DFT results

Q: What does rev-vdW-DF2 give for an ordered monolayer of the carboxylic acid C13H10O2 (R-COOH → RCOO* + ½ H2, R = biphenyl-4-yl) on bare Rh(111) surface (remark: this kind of calculation missed its lab check)?
A: The packing density with the lowest energy per molecule (out of 3.22, 4.02 and 4.6) is 4.60 molecules/nm².